First-principles data

compound  space group  functional  result
CsScUSe₅  #63  r2SCAN+rVV10  mean Bader charge (Cs) 0.80 e; mean Bader charge (Sc) 1.81 e; mean Bader charge (U) 1.95 e; mean Bader charge (Se) -0.91 e
C18H10Cr2O6  P21/c  r2SCAN+rVV10  mean Bader charge (Cr) 1.19 e; mean Bader charge (H) 0.12 e; mean Bader charge (C) 0.21 e; mean Bader charge (O) -1.23 e
RhBiAs  #14  DFT-r2SCAN  mean Bader charge (Rh) -0.33 e; mean Bader charge (Bi) 0.44 e; mean Bader charge (As) -0.10 e
Ta3WRu2  P4/mmm  DFT-r2SCAN  mean Bader charge (Ta) 1.06 e; mean Bader charge (W) -0.75 e; mean Bader charge (Ru) -1.21 e
BiIrI₆  #5  r2SCAN+rVV10  mean Bader charge (Bi) 1.15 e; mean Bader charge (Ir) 0.22 e; mean Bader charge (I) -0.23 e
Au₆Sn₂Sb  #12  DFT-r2SCAN  mean Bader charge (Au) -0.39 e; mean Bader charge (Sn) 0.85 e; mean Bader charge (Sb) 0.61 e
Y₄RhIn₃  #123  DFT-r2SCAN  mean Bader charge (Y) 1.45 e; mean Bader charge (Rh) -1.90 e; mean Bader charge (In) -1.31 e
GaHPo  Cm  r2SCAN+rVV10  mean Bader charge (Ga) 0.37 e; mean Bader charge (H) -0.02 e; mean Bader charge (Po) -0.36 e